Computed values

According to GFN1-xTB (tight binding), Ge5Si (space group P3m1, trigonal) (+2.25% biaxial strain in the (11-20) plane) (remark: without LO-TO splitting) has a maximum zone-center phonon frequency (no LO-TO splitting) of 304 1/cm.
At the rev-vdW-DF2 level, Cu (space group Fm-3m, cubic) shows a density of states within about 0.2 eV of the Fermi energy of 0.297 states/eV per atom, an average vF of 11.09 10⁵ m/s, a G_VRH of 52.16 GPa, a polycrystalline Young's modulus (Hill) of 140.0 GPa, an elastic constant C11 of 183.9 GPa and an elastic constant C12 of 129.8 GPa. In experiments on it, the shear modulus is 44 GPa (fcc), the Young's modulus is 124 GPa (wire), the C11 is 168.3 GPa (single crystal, 298 K) and the C12 is 122.1 GPa (single crystal, 298 K).